Simulation summary

## Pb4STe3 in C2/m, +1.5% uniaxial strain along [010], other dimensions held
DFT-PBEsol results
strain energy: 1.769 meV atom⁻¹
stress along the uniaxial loading direction (positive for tension): 1.194 GPa

## NiSn in P63/mmc, +1.5% uniaxial strain along [0001]
HSEsol results
lowest zone-center optical phonon frequency (negative if imaginary): 140.3 cm^-1

## RbMgH2F in P4/mmm, no. 123, uniaxially strained by +1.5% along [110]
PBEsol+D4 results
strain energy: 0.778 meV atom⁻¹
stress along the uniaxial loading direction (positive for tension): 1.229 GPa

## Sr3BiBr3 in Pm-3m, no. 221
DFT-r2SCAN results
electron effective mass m*: 0.40 m_0